Calculated properties

| Crystal | Case | Method | Remark | Result |
|---|---|---|---|---|
| a-In-Zn-O (cation ratio In:Zn = 1:2) | Zn atom (bonded to 4 O; 3.62 Å from the defect) at an O vacancy holding one H (charge -1; as H on metal; the missing O was bonded to 2 In and 2 Zn; nearest metals Zn at 1.9 Å, In at 1.9 Å, Zn at 2.4 Å, In at 2.6 Å and Zn at 3.0 Å) | LAK on r2SCAN geometries | such values missed their lab check; a learned potential made the glass; it may ionize in a larger cell; metals trap two of the electrons, and in HSE06 such forms are almost never as stable as charge +1 | quadrupole coupling C_Q of ⁶⁷Zn 22.3 MHz |
| amorphous phase of In-Ga-Zn-O with 2:1:3 cation stoichiometry | Zn atom (bonded to 4 O at 1.93 to 2.01 Å), defect-free quenched configuration #3 | r2SCAN with semicore states | such values missed their lab check; a learned potential made the glass | quadrupole coupling C_Q of ⁶⁷Zn 25.4 MHz |
| a-Ga-Zn-O (cation ratio Ga:Zn = 1:5) | Zn atom (bonded to 3 O and 1 H; to 4 O without the defect; 1.68 Å from the defect) at an O vacancy with one H 2.1 Å away (charge -1; as H on metal; the missing O was bonded to 1 Ga and 2 Zn; the metals nearest to the vacant site are Ga at 1.4 Å, Zn at 1.7 Å, Zn at 1.7 Å, Zn at 2.9 Å and Ga at 3.2 Å) | LAK on r2SCAN geometries | such values missed their lab check; a learned potential made the glass; metals trap two of the electrons, and in HSE06 such forms are almost never as stable as charge +1; the sign means little, as η is near 1 | quadrupole coupling C_Q of ⁶⁷Zn -21.4 MHz |
| amorphous phase of In-Ga-Zn-O with 3:1:1 cation stoichiometry | Zn atom (bonded to 4 O at 1.87 to 2.05 Å), defect-free quenched configuration #7 | LAK on r2SCAN geometries | such values missed their lab check; a learned potential made the glass | quadrupole coupling C_Q of ⁶⁷Zn -27.2 MHz |
| amorphous In-Ga-Zn oxide (In:Ga:Zn = 2:3:1) | Zn atom (bonded to 4 O; 3.51 Å from the defect) at an O vacancy holding one H (charge -1; as H on metal; the missing O was bonded to 1 In, 2 Ga and 1 Zn; nearest metals Ga at 1.6 Å, Ga at 1.8 Å, Zn at 2.5 Å, In at 2.8 Å and Ga at 3.3 Å) | DFT (r2SCAN) | such values missed their lab check; a learned potential made the glass; metals trap two of the electrons, and in HSE06 such forms are almost never as stable as charge +1 | quadrupole coupling C_Q of ⁶⁷Zn -20.0 MHz; field-gradient asymmetry η 0.74 |
| amorphous Ga-Zn oxide (Ga:Zn = 1:1) | Zn atom (bonded to 4 O; 3.99 Å from the defect) at an O vacancy (charge 0; the missing O was bonded to 2 Ga and 1 Zn; nearest metals Ga at 1.5 Å, Ga at 1.7 Å, Zn at 2.5 Å, Ga at 3.5 Å and Ga at 3.8 Å) | HSE06 on r2SCAN geometries | such values missed their lab check; a learned potential made the glass | quadrupole coupling C_Q of ⁶⁷Zn 17.8 MHz |
| amorphous phase of In-Ga-Zn-O with 1:1:2 cation stoichiometry | Zn atom (bonded to 4 O at 1.95 to 2.05 Å), defect-free quenched configuration #8 | LAK on r2SCAN geometries | such values missed their lab check; a learned potential made the glass | quadrupole coupling C_Q of ⁶⁷Zn -20.3 MHz |
| a-Ga-Zn-O (cation ratio Ga:Zn = 5:1) | Zn atom (bonded to 4 O; 3.08 Å from the defect) at an O vacancy with one H 4.0 Å away (charge +1; as H on metal; the missing O was bonded to 3 Ga; the metals nearest to the vacant site are Ga at 1.7 Å, Ga at 2.1 Å, Ga at 2.4 Å, Ga at 3.0 Å and Ga at 3.4 Å) | HSE06 on r2SCAN geometries | such values missed their lab check; a learned potential made the glass; includes a lasting rearrangement of the glass | quadrupole coupling C_Q of ⁶⁷Zn -13.6 MHz |
| amorphous phase of In-Ga-Zn-O with 1:1:4 cation stoichiometry | Zn atom (bonded to 4 O; 3.58 Å from the defect) at interstitial H (charge -1; as a hydroxyl; nearest metals Zn at 2.5 Å, Zn at 2.7 Å, Zn at 2.8 Å, Zn at 2.8 Å and Ga at 3.0 Å) | HSE06 on r2SCAN geometries | such values missed their lab check; a learned potential made the glass; metals trap two of the electrons, and in HSE06 such forms are almost never as stable as charge +1 | quadrupole coupling C_Q of ⁶⁷Zn 23.7 MHz |
| amorphous In-Zn oxide (In:Zn = 1:5) | Zn atom (bonded to 4 O; 2.37 Å from the defect) at interstitial H (charge +1; as a hydroxyl; nearest metals Zn at 2.4 Å, Zn at 2.4 Å, Zn at 2.6 Å, Zn at 2.6 Å and In at 2.7 Å) | HSE06 on r2SCAN geometries | such values missed their lab check; a learned potential made the glass | quadrupole coupling C_Q of ⁶⁷Zn 24.6 MHz |
| a-InGaZnO4 obtained at a quenching rate of 3 K ps⁻¹ | Zn atom (bonded to 4 O and 1 H; to 4 O without the defect; 1.73 Å from the defect) at an O vacancy holding one H (charge -1; as H on metal; the missing O was bonded to 1 In, 1 Ga and 1 Zn; nearest metals Zn at 1.7 Å, In at 2.0 Å, Ga at 2.6 Å, Ga at 3.4 Å and Ga at 3.6 Å) | LAK on r2SCAN geometries | such values missed their lab check; a learned potential made the glass; metals trap two of the electrons, and in HSE06 such forms are almost never as stable as charge +1 | quadrupole coupling C_Q of ⁶⁷Zn 19.1 MHz |
| a-In-Zn-O (cation ratio In:Zn = 1:3) | Zn atom (bonded to 4 O; 2.86 Å from the defect) at interstitial H (charge +1; as a hydroxyl; nearest metals Zn at 2.3 Å, Zn at 2.4 Å, In at 2.7 Å, Zn at 2.9 Å and Zn at 3.2 Å) | LAK on r2SCAN geometries | such values missed their lab check; a learned potential made the glass; includes a lasting rearrangement of the glass | quadrupole coupling C_Q of ⁶⁷Zn 11.6 MHz |
| a-In-Zn-O (cation ratio In:Zn = 5:1) | Zn atom (bonded to 4 O; 2.36 Å from the defect) at interstitial H (charge +1; as a hydroxyl; nearest metals Zn at 2.4 Å, In at 2.6 Å, In at 2.7 Å, In at 3.0 Å and In at 3.1 Å) | DFT (r2SCAN) | such values missed their lab check; a learned potential made the glass | quadrupole coupling C_Q of ⁶⁷Zn -15.3 MHz; field-gradient asymmetry η 0.56 |
| a-Ga-Zn-O (cation ratio Ga:Zn = 2:1) | Zn atom (bonded to 3 O; to 4 O without the defect; 3.72 Å from the defect) at an O vacancy holding one H (charge -1; as H on metal; the missing O was bonded to 2 Ga and 2 Zn; nearest metals Ga at 1.8 Å, Zn at 2.1 Å, Zn at 2.1 Å, Ga at 2.4 Å and Ga at 3.3 Å) | HSE06 on r2SCAN geometries | such values missed their lab check; a learned potential made the glass; metals trap two of the electrons; includes a lasting rearrangement of the glass | quadrupole coupling C_Q of ⁶⁷Zn 56.8 MHz |
| amorphous phase of In-Ga-Zn-O with 1:3:2 cation stoichiometry | Zn atom (bonded to 4 O; 3.74 Å from the defect) at interstitial H (charge -1; as a hydroxyl; nearest metals Ga at 2.3 Å, Zn at 2.4 Å, Zn at 2.7 Å, In at 2.8 Å and Ga at 2.8 Å) | DFT (r2SCAN) | such values missed their lab check; a learned potential made the glass; metals trap two of the electrons, and in HSE06 such forms are almost never as stable as charge +1; includes a lasting rearrangement of the glass; the sign means little, as η is near 1 | quadrupole coupling C_Q of ⁶⁷Zn 19.5 MHz; field-gradient asymmetry η 0.90 |
| amorphous phase of In-Ga-Zn-O with 3:1:2 cation stoichiometry | Zn atom (bonded to 4 O; 2.51 Å from the defect) at interstitial H (charge +1; as a hydroxyl; nearest metals Zn at 2.5 Å, In at 2.5 Å, In at 2.8 Å, In at 2.9 Å and Ga at 2.9 Å) | LAK on r2SCAN geometries | such values missed their lab check; a learned potential made the glass | quadrupole coupling C_Q of ⁶⁷Zn 31.9 MHz |